DFT results

| compound | case | functional | remark | result |
|---|---|---|---|---|
| capacitor stack at 0 V (film: wurtzite Ga0.67Sc0.33N (0001), both electrodes: Ti (0001)) | t = 8 cation layers, cation-ordered alloy (minority species in zigzag chains), Ti (hcp) strained to lattice-match the film, monodomain state | r2SCAN+rVV10 | not checked against measurements; an electrode reconstructed; an interface reacted | out-of-plane polarization change ΔP_z from the layered hexagonal phase to the film-center structure at zero field 118.9 μC/cm²; mid-film electric displacement 120.7 μC/cm²; out-of-plane lattice strain in the center of the film relative to bulk under the same in-plane strain 0.1 % |
| shorted MFM capacitor with a Pca21 HfO2(001) ferroelectric layer and LaNiO3(001) electrodes (NiO2 termination) | 8 cation planes thick, cubic perovskite LaNiO3 strained to fit the film, abrupt single-domain model, polarization counted from cubic fluorite | r2SCAN+rVV10 | not checked against measurements; the electrode is strained by up to 6.6%; an electrode reconstructed; a band edge is near the Fermi level in r2SCAN+rVV10, so carriers may spill into the film | zero-field out-of-plane polarisation of the structure at the film centre, referenced to the cubic fluorite phase 53.1 μC/cm²; mid-film electric displacement 52.2 μC/cm² |
| MFM capacitor at 0 V (ferroelectric: tetragonal P4mm BaTiO3 (001), both electrodes: Pt (001)) | 21 cation planes thick, ending in BaO, fcc Pt strained to fit the film, abrupt single-domain model | r2SCAN+rVV10 | not checked against measurements | out-of-plane polarization of the mid-film structure, evaluated at zero field 37.8 μC/cm²; mid-film electric displacement 38.4 μC/cm²; out-of-plane lattice strain in the center of the film relative to bulk under the same in-plane strain 0.4 %; avg. out-of-plane polar cation–anion offset (bulk) 0.14 Å |
| tetragonal BaTiO3(001) film (space group P4mm) between two short-circuited SrO-terminated SrMoO3(001) electrodes | 17 cation layers, TiO2-terminated, cubic perovskite SrMoO3 strained to match the film, abrupt interfaces, single domain | r2SCAN+rVV10 | not checked against measurements; carriers spilled into the film in r2SCAN+rVV10, so barriers and fields reflect a pinned band edge, not the interface | out-of-plane polarization of the mid-film structure, evaluated at zero field 25.4 μC/cm²; mid-film electric displacement 24.6 μC/cm² |
| (0001)-oriented wurtzite Al0.67Sc0.33N between shorted (110)-oriented platinum electrodes | sharp-interface monodomain model, 8 cation planes, ordered supercell with zigzag minority-cation chains, Pt (fcc, Fm-3m) strained to the film's in-plane cell | r2SCAN+rVV10 | not checked against measurements; the electrode is strained by up to 6.5% | out-of-plane polarization change ΔP_z from the layered hexagonal phase to the film-center structure at zero field 104.5 μC/cm²; mid-film electric displacement 104.1 μC/cm²; out-of-plane lattice strain in the center of the film relative to bulk under the same in-plane strain 0.0 % |
| (0001)-oriented wurtzite GaN between short-circuited nitrogen-terminated TiN(111) electrodes | single-domain slab with 8 cation planes, TiN in the NaCl structure strained to fit it, atomically abrupt interfaces | r2SCAN+rVV10 | not checked against measurements; the electrode is strained by up to 6.6%; an electrode reconstructed | out-of-plane polarization change ΔP_z from the layered hexagonal phase to the film-center structure at zero field 133.5 μC/cm²; out-of-plane lattice strain in the center of the film relative to bulk under the same in-plane strain -0.2 % |
| a shorted capacitor of tetragonal (P4mm) KNbO3 (001) between Rh(001) electrodes | 17 cation planes thick, ending in NbO2, fcc Rh strained to fit the film, abrupt single-domain model | r2SCAN+rVV10 | not checked against measurements; carriers spilled into the film in r2SCAN+rVV10, so barriers and fields reflect a pinned band edge, not the interface | out-of-plane polarization of the mid-film structure, evaluated at zero field 28.5 μC/cm² |
| short-circuited W(110)/Hf0.5Zr0.5O2(001)/W(110) capacitor with a polar Pca2_1 film | 8 cation planes thick, ordered alloy, bcc W strained to fit the film, abrupt single-domain model, polarization counted from cubic fluorite, with 1/2 O removed for each outermost cation at its top interface, polarized away from the top interface | r2SCAN+rVV10 | not checked against measurements | zero-field out-of-plane polarisation of the structure at the film centre, referenced to the cubic fluorite phase 58.8 μC/cm²; mid-film electric displacement 59.6 μC/cm²; out-of-plane lattice strain in the center of the film relative to bulk under the same in-plane strain -0.2 %; avg. out-of-plane polar cation–anion offset (bulk) 0.29 Å |